Computed values

[PBEsol] α-cristobalite SiO2(101) surface with 4.9 NH2/nm², band of the N-H stretch of weakly hydrogen-bonded NH2 bonded to Hf and Si (one mode per cell) at the reacting site after the step N-H* + Hf(NEtMe)4 → N-Hf(NEtMe)3* + HNEtMe, 1.6 nm² cell (remark: one of several forms of this termination; the product may have lower forms): average length of the bonds undergoing the stretching vibration = 1.047 Å
[PBEsol] otherwise H-passivated Si(001)-(2×1) surface, band of the Si-H stretch of SiH bonded to Cl and two Si (one mode per cell) at the reacting site before the step Cl* + H* → HCl(g) (with both atoms from the first of two neighbouring top atoms that aren't dimerised (SiH-Cl and GeH-H); each site atom also has an outer H), 2.4 nm² cell: average length of the bonds undergoing the stretching vibration = 1.511 Å